Ca2MgZnAs2I2 (P3m1); HSE06; formation energy: -1.25 eV per atom
Cu2Hg2SnO5 (P1); r2SCAN+rVV10; formation energy: -0.93 eV per atom
InZr2TiN5 (P63/mmc); r²SCAN; formation energy: -1.19 eV per atom
Sc2SnSiSe6 (P-1); r2SCAN+rVV10; formation energy: -1.16 eV per atom
La3MoS6 (Pmc21); r2SCAN+rVV10; formation energy: -2.09 eV per atom
MgPtTe2 (C2/m), ISPIN = 1; r²SCAN; formation energy: -0.59 eV per atom
Hf3Co4Al (P4/mmm); r²SCAN; formation energy: -0.44 eV per atom
SrZnNiO3 (Cmcm); r2SCAN+U; formation energy: -1.85 eV per atom
BeB4C2N2 (Pnma); r²SCAN; formation energy: -0.60 eV per atom
Sc3Ni5Cu7Cd3 (Amm2); r2SCAN+rVV10; formation energy: -0.10 eV per atom
Li2Cu2O3 (P2/m); r²SCAN; formation energy: -1.29 eV per atom
CaNiN2 (Pccm); r²SCAN; formation energy: -0.54 eV per atom
Si2CO6 (I4/m); r2SCAN+rVV10; formation energy: -2.47 eV per atom
YAu2InSe5 (P-1); r2SCAN+rVV10; formation energy: -0.80 eV per atom
Ta3Re2C3 (I4/mmm); r²SCAN; formation energy: -0.57 eV per atom
As2TeS2 (P-1); r2SCAN+rVV10; formation energy: -0.09 eV per atom
Cu4(SO4)Te (P4/n); r2SCAN+rVV10; formation energy: -0.72 eV per atom
SmRu2Al2B (P4/mmm); r²SCAN; formation energy: -0.70 eV per atom
BaAl2TeO6 (P4mm); r²SCAN; formation energy: -2.52 eV per atom
MgPdV2O6 (C2/m); r2SCAN+U; formation energy: -2.15 eV per atom
Zr2Au3 (Cmcm), no spin; r²SCAN; formation energy: -0.58 eV per atom
Mo7Si3 (P1); r²SCAN; formation energy: -0.30 eV per atom
Mg2Fe2Re2O9 (P-3c1); r²SCAN; formation energy: -1.96 eV per atom
Rb2(NH2)Cl (P21/m); r2SCAN+rVV10; formation energy: -1.04 eV per atom
MnRu (Pm-3m); r²SCAN; formation energy: -0.12 eV per atom
Sb(BF4)F4 (Cmcm); r2SCAN+rVV10; formation energy: -2.63 eV per atom
MnInSi (P21); r²SCAN; formation energy: -0.10 eV per atom
Sr5C2Te (P2/c); r²SCAN; formation energy: -0.54 eV per atom
MgAl2TiO6 (P21); r²SCAN; formation energy: -3.25 eV per atom
Sr3MnO4 (Pmn21); r²SCAN; formation energy: -2.69 eV per atom
LiNdCu2O4 (P42/mmc); r²SCAN; formation energy: -1.87 eV per atom
Sn2O4Se (P21); r2SCAN+rVV10; formation energy: -1.57 eV per atom